First-principles data

Q: What does r2SCAN give for the (1 1 0) facet of bismuth thorium protactinium oxide (BiThPaO6) (No. 44)?
A: The γ_surf is 0.73 J/m².

Task: estimate the r2SCAN result for Sr2AuGaS4 (C2/m) (no spin).
Answer: E_f -1.51 eV per atom

Task: estimate the r2SCAN result for hafnium tungsten oxide (Hf2WO7) (No. 2).
Answer: volume per atom 12.3 Å3/atom

Q: What does r²SCAN+DMFT at 600 K with a fixed double counting give for Heusler AlIr2Mn (No. 225) (double counting: fixed, kelvin: 600)?
A: The magnetic-ion PDOS normalized to the total DOS at the poorer DMFT gap edge (0 when the gap is absent or determined by a wide band) is 0.00 %.

Q: What does r2SCAN give for calcium hafnium oxide (CaHfO) (No. 216)?
A: The E_f is -1.60 eV per atom.

Task: estimate the r²SCAN with spin-orbit coupling, self-consistent result for MgMn3Te6 (P-31c).
Answer: MCA constant K from self-consistent r2SCAN calculations 4.25 MJ/m³ and magnetocrystalline anisotropy energy (MAE) per magnetic atom from self-consistent r²SCAN calculations 2.428 meV

Measurements on FeAl3 (C2/m) find a Young's modulus of 136 GPa.
Q: What does r2SCAN give for iron trialuminide (No. 123)?
A: The G-modulus is 69 GPa and the E is 174 GPa.

Q: What does r²SCAN+rVV10 give for FePdAl2 intermetallic (No. 225) (without spin polarization)?
A: The volume per atom is 12.7 Å3/atom.

Q: What does r²SCAN+rVV10 give for zinc beryllium telluride (ZnBeTe2) (No. 115)?
A: The E_f is -0.48 eV per atom.

Q: What does PBEsol give for Sc6AgGaC2 (Fm-3m)?
A: The K0 is 105 GPa.

Task: estimate the r2SCAN result for H11N30ReSi18 (No. 1).
Answer: volume per atom 10.1 Å3/atom

Q: What does r2SCAN give for scandium bromide (Sc2Br3) (No. 12)?
A: The G-modulus is 7 GPa and the E is 18 GPa.

Task: estimate the r2SCAN result for calcium manganese carbide (CaMn4C4) (No. 87).
Answer: total magnetic moment per atom 0.00 μB per atom

Q: What does r²SCAN+U give for cobalt gold oxide (Co3AuO6) (No. 2)?
A: The E_f is -0.90 eV per atom.

Q: What does r²SCAN+U give for FeGeLiO4 (No. 20)?
A: The maximum local magnetic moment is 3.83 μ_B, the saturation magnetization is 0.00 T and the ferromagnetic stabilization energy relative to the lowest competing magnetic order is -5 meV per magnetic atom.

Task: estimate the r²SCAN+rVV10 result for lanthanum vanadium telluride (La2VTe5) (No. 6).
Answer: volume per atom 30.6 Å3/atom